Computed values

We ran r²SCAN+D3(BJ) on TiW2ReS8 in Pmm2, #25 and found that its ΔE_f is -0.95 eV per atom.

We ran LDA on a 2D sheet of GeSb2Se2Te2 in R3m, #160 (thickness 1 layer) (remark: doubtful: it includes the strain energy of another functional's geometry) and found that its ΔE_f is -0.12 eV per atom.

We ran PBE+D3 on H4NBr in P-43m and found that its ΔE_f is -0.75 eV per atom. In experiments on H4NBr (solid, Pm-3m), the formation enthalpy is -270.8 kJ/mol (298 K).

We ran PET-MAD-S 1.6 (machine-learned potential) on InGaSb2 in P3m1, #156 and found that its ΔE_f is -0.20 eV per atom.